{"formula": "Co2Ge2Y", "sg": "I4/mmm", "case": "+3% biaxial strain in the (001) plane, other dimensions held", "xc": "DFT (r2SCAN)", "remark": "without LO-TO splitting", "maximum zone-center phonon frequency (no LO-TO splitting) [1/cm]": 272}
{"formula": "BaFScSi", "sg": "P4/nmm", "case": "+1.5% biaxial strain in the (100) plane, other dimensions held", "xc": "MACE-MPA-0 (machine-learned potential)", "remark": "without LO-TO splitting", "maximum zone-center phonon frequency (no LO-TO splitting) [1/cm]": 283}
{"formula": "Se4Sr", "sg": "C2/c", "xc": "DFT (PBEsol)", "remark": "without LO-TO splitting", "maximum zone-center phonon frequency (no LO-TO splitting) [1/cm]": 219}
{"formula": "Ba2O6RuSc", "sg": "Fm-3m", "xc": "SevenNet-0 (machine-learned potential)", "remark": "not the ground state; without LO-TO splitting", "maximum zone-center phonon frequency (no LO-TO splitting) [1/cm]": 694}
{"formula": "L12 ZrAl3", "sg": "Pm-3m", "xc": "DFT (PBEsol)", "remark": "without LO-TO splitting", "maximum zone-center phonon frequency (no LO-TO splitting) [1/cm]": 329}
{"formula": "Au2HgScSi2", "sg": "P-6m2", "case": "+3% biaxial strain in the (0001) plane", "xc": "PET-OMAD-S (machine-learned potential)", "remark": "without LO-TO splitting", "maximum zone-center phonon frequency (no LO-TO splitting) [1/cm]": 284}
{"formula": "Br3Cl3GeRbSc", "sg": "P1", "xc": "DFT (PBEsol)", "remark": "without LO-TO splitting", "maximum zone-center phonon frequency (no LO-TO splitting) [1/cm]": 297}
{"formula": "O2SrZn", "sg": "Cmcm", "xc": "rigid-ion Morse (force field)", "remark": "without LO-TO splitting", "maximum zone-center phonon frequency (no LO-TO splitting) [1/cm]": 750}
{"formula": "HgS2Zn", "sg": "Pna2_1", "case": "+2% biaxial strain in the (001) plane, other dimensions held", "xc": "PET-MAD-S 1.6 (machine-learned potential)", "remark": "without LO-TO splitting", "maximum zone-center phonon frequency (no LO-TO splitting) [1/cm]": 303}
{"formula": "Co4NbRh", "sg": "F-43m", "xc": "PET-OMat-S (machine-learned potential)", "remark": "without LO-TO splitting", "maximum zone-center phonon frequency (no LO-TO splitting) [1/cm]": 357}
{"formula": "HfK2PbTe4", "sg": "P2/m", "case": "at 1.5 GPa", "xc": "DFT (r2SCAN)", "remark": "without LO-TO splitting", "maximum zone-center phonon frequency (no LO-TO splitting) [1/cm]": 167}
{"formula": "Hf3S5Se", "sg": "R3", "xc": "rVV10", "remark": "without LO-TO splitting", "maximum zone-center phonon frequency (no LO-TO splitting) [1/cm]": 312}
{"formula": "La2AgIn3", "sg": "P3m1", "xc": "hybrid DFT (HSE06)", "remark": "without LO-TO splitting", "maximum zone-center phonon frequency (no LO-TO splitting) [1/cm]": 157}
{"formula": "Hg2SeTe", "sg": "I-42d", "case": "on the lattice of Cd2SeTe", "xc": "DFT (PBEsol)", "remark": "without LO-TO splitting", "maximum zone-center phonon frequency (no LO-TO splitting) [1/cm]": 172}
{"formula": "InLaZn3", "sg": "I4mm", "xc": "DFT (PBEsol)", "remark": "without LO-TO splitting", "maximum zone-center phonon frequency (no LO-TO splitting) [1/cm]": 195}
{"formula": "Sn2GePb2", "sg": "R-3m", "xc": "DFT (r2SCAN)", "remark": "without LO-TO splitting", "maximum zone-center phonon frequency (no LO-TO splitting) [1/cm]": 195}
{"formula": "In2NP", "sg": "P3m1", "case": "+1.5% biaxial strain in the (0001) plane, other dimensions held", "xc": "SevenNet-0+D3(BJ) (machine-learned potential)", "remark": "without LO-TO splitting", "maximum zone-center phonon frequency (no LO-TO splitting) [1/cm]": 466}
{"formula": "BaCaSb2Sn", "sg": "Cmc2_1", "case": "on the lattice of BaCaZnSb2", "xc": "DFT (r2SCAN)", "remark": "without LO-TO splitting", "maximum zone-center phonon frequency (no LO-TO splitting) [1/cm]": 229}
{"formula": "Mg2Hf2Pd", "sg": "I4/mmm", "xc": "DFT (r2SCAN)", "remark": "without LO-TO splitting", "maximum zone-center phonon frequency (no LO-TO splitting) [1/cm]": 246}
{"formula": "PbSi5", "sg": "C2/m", "case": "+1.2% biaxial strain in the (001) plane", "xc": "PET-OMAD-S (machine-learned potential)", "remark": "without LO-TO splitting", "maximum zone-center phonon frequency (no LO-TO splitting) [1/cm]": 475}
{"formula": "NS2", "sg": "Im-3", "xc": "rVV10", "remark": "without LO-TO splitting", "maximum zone-center phonon frequency (no LO-TO splitting) [1/cm]": 1185}
{"formula": "BiCaNa", "sg": "F-43m", "xc": "PET-OMat-S+D3(BJ) (machine-learned potential)", "remark": "without LO-TO splitting", "maximum zone-center phonon frequency (no LO-TO splitting) [1/cm]": 163}
{"formula": "NaScTe2", "sg": "P-42_1m", "case": "on the lattice of ScAgTe2", "xc": "DFT-LDA", "remark": "without LO-TO splitting", "maximum zone-center phonon frequency (no LO-TO splitting) [1/cm]": 289}
{"formula": "CsH6InRu", "sg": "P312", "xc": "DFT-LDA", "remark": "without LO-TO splitting", "maximum zone-center phonon frequency (no LO-TO splitting) [1/cm]": 1985}